* La2IrAgZn4 (Amm2), 193Ir Mössbauer spectroscopy: r2SCAN meta-GGA δ(Ir) relative to metallic Ir 0.77 mm/s
* K2MnCr2S6 (C2/m): r2SCAN meta-GGA bulk/shear modulus ratio 1.68, longitudinal wave velocity 5.40 km s⁻¹, transverse acoustic velocity 3.11 km s⁻¹, average sound speed v_avg 3.46 km s⁻¹, T_Debye 370 K, minimum phonon thermal conductivity 0.83 W/m-K
* Ba2Ta2O7 (Imma): r2SCAN shifted to the HSE06 gap optical absorption edge at 1 μm⁻¹ (direct transitions only) 5.04 eV, calculated E_onset − Eg 0.53 eV, optical absorption edge at 10 μm⁻¹ (direct transitions only) 5.45 eV, optical absorption coefficient for vertical transitions at a wavelength of 589 nm 0.00 per μm, ideal solar cell efficiency for a 0.5 μm thick absorber with direct absorption only 0.0 %
* Ti3V13 (Amm2): r2SCAN meta-GGA E_form 0.0 eV atom⁻¹
* La3Rh3Ga (Cmcm): r2SCAN meta-GGA C44 27.7 GPa, C55 1.7 GPa, C66 12.7 GPa
* ZrAsS (Immm): r2SCAN meta-GGA free-carrier plasma frequency 1.75 eV, √⟨v_F²⟩ 3.33 ×10⁵ m/s, product of resistivity and mean free path 61.3 ×10⁻¹⁶ Ω m², minimum plasma energy ħω_p 0.89 eV, max. plasma freq. 2.72 eV, best-axis ρλ 27.0 ×10⁻¹⁶ Ω m²
* FeAl2F9 (P-3m1): r2SCAN+U electron density-of-states effective mass 22 m0, NC (300 K) 2.6e+21 per cm³, E(next same-spin CB) − E(lowest CB) 0.00 eV, mh 3.6 m0, DOS effective mass m*_DOS (holes) 7.2 m0, effective DOS Nv (T = 300 K) 4.8e+20 per cm³
* La3InSn6 (Cmmm): r2SCAN meta-GGA average Bader charge of La 1.34 e, average Bader charge of In -0.22 e, average Bader charge of Sn -0.63 e
* Y2NiAu (P2_1/m): r2SCAN meta-GGA N_4d(EF) of Y in states/(eV·Y atom) 0.76, N_3d(EF) of Ni in states/(eV·Ni atom) 0.27, N_5d(EF) of Au in states/(eV·Au atom) 0.045
* Ni4Mo4O17(O2) (P1): r2SCAN+U B0 51 GPa
* HgCd4Po5 (R3m): r2SCAN+rVV10 D(EF) with spin-orbit interaction 0.00 per eV per atom
* CaMg14ZnO16 (Pmmm): r2SCAN meta-GGA Mg–O nearest-neighbor distance 2.01 Å, Zn–O nearest-neighbor distance 2.01 Å, Ca–O nearest-neighbor distance 2.14 Å
* (NO)(SO3Cl) (P2_1/c): r2SCAN+rVV10 avg. Bader vol. (N) 10.3 Å³, avg. Bader vol. (S) 4.9 Å³, avg. Bader vol. (Cl) 28.9 Å³, avg. Bader vol. (O) 15.5 Å³
* Y2TiPt3Al4 (P-4m2): r2SCAN meta-GGA volume-normalised absorption cross-section of a small spherical particle in water over 400–700 nm 23 μm²/μm³, volume-normalised absorption cross-section of a small spherical particle in water over 700–1350 nm 5.3 μm²/μm³
* Sr2RhPd3As4 (P-4m2): r2SCAN meta-GGA Pd–As nearest-neighbor distance 2.53 Å, Rh–As nearest-neighbor distance 2.54 Å, Sr–As nearest-neighbor distance 3.32 Å
* Ti4Nb2Bi (C2): r2SCAN meta-GGA density of states at the Fermi level 0.96 per eV per atom